Simulation summary

Ir3O5 (space group Pmmm) | DFT-r2SCAN | volume: 13.7 Å³/atom
Mo6Fe5BeB6 (space group P21/m) | DFT-r2SCAN | volume: 10.3 Å³/atom
monoclinic Mn2WO7 (space group P21/c) | r2SCAN+U+rVV10 | volume: 10.1 Å³/atom
trigonal FeAlGe2 (space group P-3m1) | DFT-r2SCAN | volume: 18.0 Å³/atom